First-principles data

Compound	Symmetry	Case	Theory	Remark	Result
non-crystalline SiO$_2$ with 4.1 surface OH groups per square nanometer	-	H2O adsorbed on a full inhibitor layer of 1,2,4-triazole (bound by triazole + OH* → C2H2N3* + H2O; 3.4 per nm²), supercell area 1.45 nm², p$_{gas}$ = 10 Pa	transition-state theory on r²SCAN+rVV10	this method missed its lab check on layers' densities and losses; one patch of a glass that a learned potential made; the slab has a lower form	log10 of the equilibrium fractional coverage by the intact molecule at 250 °C, ignoring reactions -6.6
Al in place of Ti at the 180° domain wall on (100) in tetragonal PbTiO3	-	with a and b clamped to SrTiO3, charge -1, defect at (0.5, 0.5, 0.5) of the non-polar parent's cell, one defect per 65 Å² of wall, wall moving held flat	r²SCAN+rVV10	not checked against measurements	domain-wall motion barrier without the defect, for the same wall area 0.317 eV
the reaction Al(CH3)3* + MoOCl3* → Al(CH3)3Cl* + MoOCl2* on Mo(110)	-	-	harmonic transition-state theory on optB88-vdW//rev-vdW-DF2	the same calculation in rev-vdW-DF2 missed its lab check on barriers; a pose with a barely broken bond is lower; only an estimate, as no saddle converged	log10(k$_{rev}$/s⁻¹) at 300 °C, per site at unit coverages 8.1
Σ15 (5-12)[11-2] symmetric tilt grain boundary in fcc Cu	-	-	r²SCAN + Landauer transport	this method missed its lab check	specific resistance (resistance × area) 0.128 fΩ m²; average probability of electron reflection 12.8 %; Landauer conductance per unit area 0.9968 ×10¹⁵ S/m²
cubic intermetallic Li$_2$AgSn	F$\bar{4}$3m, #216	crystal structure from r2SCAN	PBEsol + Boltzmann transport with a constant mean free path	the same calculation in r2SCAN missed its lab check	ordinary Hall coefficient for ω$_{cτ}$ ≪ 1 at 295 K (R$_H$ < 0 for electrons) 2.36 ×10⁻¹⁰ m³/C
first transition state in the aqueous cleavage of the Si-Si bond of Si(GeH3)(SiH3)(OH)-SiH3 (a cluster model of SiGe) by F⁻	-	3 further explicit waters, etchant at 1 mol/L, associative path; at this point: Si-F forms	ωB97M-V/SMD//B3LYP-D4	-	Wiberg index of the scissile Si–Si bond to the leaving group 0.94; IAO net charge q(Si) of the central atom 0.65 e; leaving-silicon IAO charge 0.36 e; WBI of the forming Si–F bond 0.16
N-decorated Σ3(111)/[1$\bar{1}$0] coherent twin GB in fcc-Rh	-	interstitially segregated, 1.33 solute atoms per square nanometre	r2SCAN	the solute's site lies off the boundary plane	shortest nitrogen-rhodium distance 2.00 angstrom; Bader partial charge on the N solute -0.91 e; Δδ$_n$ (normal expansion, relative to clean GB) 0.06 angstrom
B-tantalum pentoxide	-	substitutional silver impurity at the tantalum site (AgTa)	r²SCAN with HSE06 band edges	less sure for a partly filled d or f shell; the host's gap is unsure	ε(3+/0) − E$_v$ 1.26 eV; E$_c$ − ε(3+/0) 3.48 eV; ε(0/-) − E$_v$ 1.28 eV; E$_c$ − ε(0/-) 3.46 eV; ε(-/2-) − E$_v$ 1.56 eV; E$_c$ − ε(-/2-) 3.18 eV
electron-impact cracking of BH$_2$(NCO) gas to BH$_2$⁺ + NCO + 2e⁻	-	-	CCSD(T)//ωB97X-D3(BJ)	not checked against measurements	E$_{th}$ (thermochemical, 0 K) 14.09 eV
amorphous In-Ga-Zn oxide (In:Ga:Zn = 1:1:2)	-	O atom (bonded to 1 In and 3 Zn; 3.73 Å from the defect) at an O vacancy (charge 0; the missing O was bonded to 1 In, 1 Ga and 2 Zn; nearest metals Ga at 1.7 Å, Zn at 1.7 Å, In at 1.8 Å, Zn at 2.3 Å and In at 3.4 Å)	HSE06 on r²SCAN geometries	such values missed their lab check; a learned potential made the glass	¹⁷O quadrupole coupling C_Q (eQV_zz/h) -2.94 MHz
a 4-atom Co cluster on θ-TaN(0001), with a full layer of NH in the places of the next N	-	lowest form found, unreacted with the surface	PBEsol	the same calculation in r2SCAN+rVV10 missed its lab check; an idealized termination	binding energy per atom relative to isolated adatoms (positive = bound) 0.34 eV; adatom detachment energy (one atom, final state an isolated adatom) -0.75 eV; E/atom above the bulk metal 1.88 eV; cohesive energy per atom of the adsorbed cluster, including its bonding to the surface, vs. free atoms (positive = bound) 3.95 eV
the gas-phase dissociation GaH3(py)⁺ → GaH2(py) + H⁺	-	py: pyridine	ωB97M-V//ωB97X-D3(BJ)	not checked against measurements	0 K dissociation energy 8.46 eV
gas-phase dissociation AlH(NEt2)⁺ → Al(NEt2)⁺ + H	-	-	ωB97M-V//ωB97X-D3(BJ)	not checked against measurements	0 K dissociation energy 3.38 eV
vacuum-separated HfO$_2$ (100) slab containing 8 cation planes and constructed from the tetragonal structure (space group P42/nmc)	-	3.6 × 3.6 × 5.2 Å cell setting, +3% equibiaxial strain, adsorbate-free	r²SCAN+rVV10	not checked against measurements; the film left that phase as it relaxed, and what it became depends on the search	d_1,2 (cation layers numbered from the surface, mean of both surfaces) 1.064 angstrom; d_2,3 (cation layers numbered from the surface, mean of both surfaces) 2.498 angstrom; d_3,4 (cation layers numbered from the surface, mean of both surfaces) 1.196 angstrom; d_4,5 (cation layers numbered from the surface, mean of both surfaces) 2.409 angstrom
bixbyite In2O3	Ia-3	interstitial F next to interstitial H, charge 0, C1 symmetry	HSE06 at r²SCAN's lattice	-	d(H–O) at the defect 0.975 angstrom; d(H···O) from the defect H to the closest acceptor it faces 1.913 angstrom; average distance between the defect F atom and 2 neighboring In atoms 2.144 angstrom
substitutional N on the O site in amorphous In-Zn-O (In:Zn = 1:2)	-	site-averaged	HSE06	a learned potential made the glass; not checked against measurements, and a related check on crystals missed	incorporation energy of ½N$_2$ into the O vacancy (initial charge 0, final charge -1, Fermi energy at the CBM, negative if exothermic) 1.10 eV; incorporation energy of ½N$_2$ into the O vacancy (initial charge +2, final charge -1, Fermi energy at the CBM, negative if exothermic) 1.28 eV
H:Si(100)-(2×1) with one Si–H bond per dimer atom	-	ordered monolayer of the alkene C13H26 (Si-H* + R-CH=CH2 → Si-CH2CH2R*, R = undecyl), grafting density 3.38 molecules/nm², 2 per simulation cell	rev-vdW-DF2	this kind of calculation missed its lab check; such changes were mostly too negative	Φ$_{coated}$ − Φ$_{uncoated}$ (step in E$_{vac}$ at zero band bending) -0.62 eV
a free-standing (011) film of 8 cation layers cut from monoclinic (P21/c) ZrO2	-	with 3 HCl taken up on each face per 38 Å² cell	one-shot HSE06 on r²SCAN+rVV10 orbitals and geometries	this method missed its lab check; sensitive to the arrangement of H; the k-mesh can miss a band edge	ionization energy from the bulk VBM averaged over both surfaces 8.75 eV
rhombohedral indium gallium zinc oxide	R3m, #160	substitutional boron impurity at the gallium site (BGa), ordered model, charge q = 0, n$_{def}$ = 1×10²⁰ cm⁻³	HSE06 (partly with r²SCAN force constants) + T-matrix and Boltzmann transport	the same calculation in r2SCAN missed its lab check; the real, disordered material conducts heat much less well	mode-averaged phonon-defect scattering rate at ν = 0.5 THz 0.024 ns⁻¹; mode-averaged phonon-defect scattering rate at ν = 1 THz 0.30 ns⁻¹; mode-averaged phonon-defect scattering rate at ν = 1.5 THz 1.5 ns⁻¹; mode-averaged phonon-defect scattering rate at ν = 2 THz 6.8 ns⁻¹; mode-averaged phonon-defect scattering rate at ν = 3 THz 59 ns⁻¹; mode-averaged phonon-defect scattering rate at ν = 4 THz 77 ns⁻¹
calcium-doped Hf$_{0.5}$Zr$_{0.5}$O$_2$, monoclinic P21/c polymorph, 3.12% cation-site substitution, 1.56% of O sites vacant as compensation	-	epitaxial constraint: polar phase (001), biaxial strain +2%, orientation of lowest energy for this phase, 1 SQS, Zr$_{16}$Hf$_{15}$CaO$_{63}$	LDA	not checked against measurements	mean static k value at fixed strain 18.1; static permittivity normal to the film at fixed strain, with its long axis in the film's plane and its twofold axis in the film's plane 20.5; mean electronic dielectric constant 5.05; lowest principal clamped static permittivity ε^S 15.3; middle eigenvalue of the static dielectric tensor at fixed strain 18.5; highest principal static k value at fixed strain 20.5
gas-phase oxidative addition Ru(C2H5)Cp(CO) + SiH2Cl2 → Ru(SiH2Cl)(C2H5)CpCl(CO)	-	-	PW6B95-D3(BJ)//ωB97X-D3(BJ)	the same calculation in ωB97M-V missed its lab check on transition metals' reaction enthalpies; the bond is only partly broken in the product	enthalpy change from reactants to products at 298 K -40.4 kJ/mol
thermal ALD of Ir on Ir(111) from Ir(Me-amd)(CO)2, then N2H4	-	doses: 10 Pa for 2 s then 100 Pa for 10 s, with 5 s purges, Me-amd: N,N'-dimethylacetamidinate	a mean-field microkinetic model on optB88-vdW//rev-vdW-DF2 (worse than guessing on published processes)	this model missed its lab check; the model has no sink for the precursor's carbon, so any that stays limits growth; near this end, growth that counts as self-limited may still rise with the dose	bottom of the ALD process temperature window, scan of 50–400 °C 225 °C
N(CH$_3$)$_2$ on Si-terminated C54 TiSi$_2$(111) with 8.8 preadsorbed Si atoms per nm²	-	periodic surface cell of 1.82 square nanometres	rev-vdW-DF2	this method missed its lab check on clean surfaces; the surface itself rearranges; the search may have missed a lower arrangement of the layer	formation energy referenced to gas-phase CH$_4$, NH$_3$ and H$_2$ 1.01 eV
wurtzite-structure AlN with 33.3% of its cation sites occupied by Sc	-	ε = +3% (biaxial), (0001) film, Al$_{32}$Sc$_{16}$N$_{48}$ SQS supercell, collective wurtzite-to-wurtzite inversion via the layered-hexagonal geometry	LDA	not checked against measurements	polarization switching barrier 24.6 meV per formula unit; energy of the switched state referenced to the as-built state, dopants staying on the same sites 1.2 meV per formula unit